Simulation summary

- pristine p(2×2)-reconstructed Si(100) with buckled dimers, Al atom (in CH3AlCl; bonded to C and Cl, and to 2 Si of the surface) of reacted AlMe2Cl (split into CH3AlCl (on Si) and CH3 (on Si)), adsorbed at an areal density of 0.85/nm²: r2SCAN+rVV10 (remark: other products may be lower) Al–C bond length 1.95 Å, Al–Cl bond length 2.13 Å, shortest adsorbate–surface Al–Si distance 2.55 Å, maximum bond length r_max(Al–Si_surf) 2.65 Å, height h above the top non-H atom of the adsorbate-free slab 1.6 Å
- AlMe2Cl adsorbed on β-Si3N4(0001) with 6.0 F and 6.0 NH per nm², intact molecule, surface coverage 0.67 nm^-2: RPA+rSE@PBEsol//r2SCAN+rVV10 (remark: not checked against measurements; counts from the monomer, though the vapour can be largely dimers) adsorption energy (negative if bound) -0.82 eV
- Si₂H₆ adsorbed on the Mo(110) surface precovered with 1.7 × 10^14 (CH₃)₃CN/cm², simulation cell of 1.75 nm² in the surface plane: rev-vdW-DF2 (remark: this method missed its lab check on clean surfaces; an adsorbed state may be short-lived; only a state on top of the layer, and a chemisorbed one may have been missed; it may split as it lands) adsorption energy E_ads (negative = bound) -0.30 eV
- glassy InGaZnO₄, O atom (bonded to 1 In and 2 Ga; 2.80 Å from the defect) at an O vacancy (charge +2; the missing O was bonded to 1 In, 2 Ga and 1 Zn; nearest metals Ga at 2.3 Å, In at 2.4 Å, Ga at 2.5 Å, Ga at 2.8 Å and Zn at 2.9 Å): DFT-r2SCAN (remark: such values missed their lab check; a learned potential made the glass) oxygen-17 quadrupolar coupling C_Q 5.81 MHz, quadrupolar asymmetry parameter ηQ 0.07
- Cu (111), bare, reaction C2H3O2* + H2O → AcOH + OH* at a full inhibitor layer of acetic acid (bound by AcOH → C2H3O2* + ½ H2; 6.7 per nm²), at a gas pressure of 10 Pa, in a 1.48 nm² simulation cell: transition-state theory on rev-vdW-DF2//r2SCAN+rVV10 (remark: r2SCAN+rVV10 missed its lab check on layers' densities and losses; includes a rearrangement of the surface; other bonds change too) log10(net TOF / s⁻¹) at 150 °C, without competing reactions -2.0, log10(net TOF / s⁻¹) at 250 °C, without competing reactions -1.6, log10(net TOF / s⁻¹) at 350 °C, without competing reactions -1.3, log10(net TOF / s⁻¹) at 450 °C, without competing reactions -1.0
- Al₆Re in Cmcm, No. 63, aluminum vacancy: DFT-r2SCAN (remark: this method missed its lab check on diffusion in compounds) migration barrier along the a axis 0.82 eV, Qa (E_f + Em), stoichiometric crystal at 300 °C 2.06 eV, migration barrier along b 0.71 eV, E_f + Em for diffusion along [010], stoichiometric crystal at 300 °C 1.95 eV, migration barrier along c 0.50 eV, activation enthalpy for diffusion parallel to c, ΔHf + ΔHm, at stoichiometry and 300 °C 1.75 eV
- Si0.5Ge0.5(100)-(2×1), with one Cl on each dimer atom, reaction Cl* + Si2H6 → SiH3* + SiH3Cl, 1.22 nm² cell: r2SCAN+rVV10 (remark: this method missed its lab check on barriers; a lower, reacted state exists; one random arrangement of the alloy) barrier height measured from the adsorbed state 1.76 eV
- bond cleavage in COH* yielding CO* + H* on ε-TaN(101̄1) terminated by N atoms: optB88-vdW//rev-vdW-DF2 (remark: not checked against measurements) reaction energy relative to isolated adsorbed species, without coadsorbate interactions -1.11 eV
- a shorted capacitor of tetragonal (P4mm) PbTiO3 (001) between V(001) electrodes, 17 cation planes thick, ending in PbO, bcc V strained to fit the film, abrupt single-domain model: RPBE on r2SCAN+rVV10 geometries (remark: the same calculation in HSE06 missed its lab check; the electrode is strained by up to 7.9%; carriers spilled into the film in r2SCAN+rVV10, so barriers and fields reflect a pinned band edge, not the interface) electron barrier height for polarization directed away from the interface 0.01 eV, n-type SBH (polarization into the interface) 0.05 eV, hole barrier height for polarization directed away from the interface 1.79 eV, hole barrier Φh at the interface with positive bound polarization charge 1.75 eV
- In on N's site in free-standing monolayer h-BN: r2SCAN+rVV10 (remark: a further charge may be stable) charge state with the lowest formation energy at midgap EF 0.00 e
- reaction CH₃CO* → CH₃C* + O* on Rh(111) precovered with 6.0 CH₃C per nm², simulation cell of 1.01 nm² in the surface plane: rev-vdW-DF2 carbon-oxygen distance in the activated complex (bond being broken) 1.88 Å, abs(ν_imag) at the TS, rigid slab 519 cm^-1, net Bader charge of the adsorbate at the transition state -0.77 e, zero-point energy correction to the forward activation energy -0.06 eV
- clean Si(001)-2×1, strained by −3.0% in its plane, reaction Ga (second layer) + Si (top layer) → Ga (top layer) + Si (second layer) (direct exchange between the top two layers; the two bonded atoms swap places directly, with no adatom or vacancy to help), 2.22 nm² cell: r2SCAN+rVV10 zero-point correction to the activation barrier (from an intermediate) -0.04 eV, ZPE(final state) − ZPE(initial state) -0.01 eV
- In/Ta co-doped tetragonal ZrO₂ (P42/nmc) with 6.25% In and 6.25% Ta on the cation sites, zero pressure, one Zr₂₈In₂Ta₂O₆₄ SQS: DFT-HSE06 (remark: not checked against measurements) smallest of the three pseudocubic lattice parameters 5.074 Å, bpc (apc ≤ bpc ≤ cpc) 5.076 Å, largest pseudocubic lattice parameter 5.226 Å
- W–(cyclic CCHCHCHCH) fragment on the W(110) surface: rev-vdW-DF2 nearest-neighbour distance from adsorbate W to surface W 2.50 Å, closest C(ads)–W(surf) contact 2.18 Å, length of the W–C bond in the adsorbed state 2.10 Å, r_max(C–C), adsorbate-internal bonds 1.50 Å
- amorphous Al₂O₃ film surface with an areal OH density of 7.2/nm², WF6 adsorbed on a full inhibitor layer of bis(dimethylamino)dimethylsilane (bound by SiMe2(NMe2)2 + H* → SiC4H12N* + C2H7N; 1.8 per nm²), lateral cell area: 1.11 nm²: optB88-vdW//r2SCAN+rVV10 (remark: not checked against measurements; one patch of a glass that a learned potential made; the slab has a lower form) energy of molecular adsorption, with negative values meaning bound -0.49 eV
- F at a subsurface interstitial site of the Al/Co-terminated CoAl(110) surface, most stable subsurface site at depths of 2.15 to 4.3 Å, 1.5 F per nm²: rev-vdW-DF2 (remark: this method missed its lab check on pure metals) formation energy of absorbed fluorine from HF(g) with ½ H₂(g) as byproduct (negative means exothermic) 3.29 eV, ΔE relative to on-surface F 4.20 eV